Calculated properties

* stibnite Sb2S3, Ir-for-Sb substitution (Ir(Sb)), on the 4c site with 5 S neighbours at a mean 2.70 Å: DD-RSH-CAM (remark: this charge state isn't settled) distance from the Ir atom to its nearest neighbour, S (charge -4) 2.33 Å, displacement of the Ir atom from the lattice site (charge -4) 0.42 Å